Calculated properties

* GaSnSbSe5 (No. 156): r2SCAN+rVV10 formation energy -0.42 eV/atom